formula	space group	system	theory	result
BaCuSn3	No. 107	(100) in-plane biaxial strain of +1%	optB88-vdW	density of states within about 0.2 eV of the Fermi level 0.296 states/eV per atom; energy relative to the unstrained cell 0.598 meV/atom; mean in-plane stress, positive in tension 0.466 GPa
Ge3Si3C2	R3m	-	optB88-vdW	density of states within about 0.2 eV of the Fermi level 0.141 states/eV per atom
Ru3IrGeSi3	No. 146	-	GGA-PBEsol	density of states within about 0.2 eV of the Fermi level 0.633 states/eV per atom
VSiC2	No. 160	-	r2SCAN+SOC	density of states within about 0.2 eV of the Fermi level 0.488 states/eV per atom; mean Fermi velocity 2.661 10⁵ m/s
YCoC2	No. 38	-	N12-SX	density of states within about 0.2 eV of the Fermi level 0.175 states/eV per atom; mean Fermi velocity 3.234 10⁵ m/s
Zr6CuSn	Pm-3	-	r2SCAN meta-GGA	density of states within about 0.2 eV of the Fermi level 0.607 states/eV per atom
TaWNb2C4	No. 25	in the TaWMo2C4 lattice	rev-vdW-DF2	density of states within about 0.2 eV of the Fermi level 0.606 states/eV per atom
InAu2Sb	No. 166	+2.4% uniaxial strain parallel to [1-100]	r2SCAN+SOC	density of states within about 0.2 eV of the Fermi level 0.441 states/eV per atom; mean Fermi velocity 10.52 10⁵ m/s; uniaxial stress, positive in tension -0.118 GPa
plumbic oxide	No. 12	+3% [010] uniaxial strain, lateral dimensions fixed	GGA-PBEsol	density of states within about 0.2 eV of the Fermi level 0.196 states/eV per atom; energy relative to the unstrained cell 8.328 meV/atom; uniaxial stress, positive in tension 5.795 GPa
CaCd2As2	No. 139	in the CaAg2As2 lattice	GGA-PBEsol	density of states within about 0.2 eV of the Fermi level 0.216 states/eV per atom; Drude plasma energy (mean over directions) 4.288 eV; Drude plasma energy (in the basal plane) 2.907 eV; Drude plasma energy (along c) 6.185 eV; resistivity times mean free path, ρλ (mean over directions) 23.98 10⁻¹⁶ Ω m²; resistivity times mean free path, ρλ (in the basal plane) 40.72 10⁻¹⁶ Ω m²
VPd	No. 51	-	HSE06 hybrid DFT	density of states within about 0.2 eV of the Fermi level 0.912 states/eV per atom; mean Fermi velocity 3.717 10⁵ m/s
SrYAl4	No. 216	(110) in-plane biaxial strain of -1%	HSE12s+SOC	density of states within about 0.2 eV of the Fermi level 0.475 states/eV per atom; energy relative to the unstrained cell 2.184 meV/atom; mean in-plane stress, positive in tension -1.604 GPa
VPbO2	No. 166	+3% [1-100] uniaxial strain, lateral dimensions fixed	HSE06 hybrid DFT	density of states within about 0.2 eV of the Fermi level 0.102 states/eV per atom; spin polarisation near the Fermi level 23.29 %; largest spin moment on one atom 1.700 μB; uniaxial stress, positive in tension 2.508 GPa
TiRu2Ge	Fm-3m	+5.4% shear strain between [110] and [001]	LAK	density of states within about 0.2 eV of the Fermi level 0.024 states/eV per atom
MnAu5	No. 189	at 3 GPa	GGA-PBEsol	density of states within about 0.2 eV of the Fermi level 0.433 states/eV per atom; spin polarisation near the Fermi level -31.00 %; largest spin moment on one atom 4.052 μB
hafnium digermanide	No. 63	+1% uniaxial strain parallel to [001]	optB86b-vdW	density of states within about 0.2 eV of the Fermi level 0.279 states/eV per atom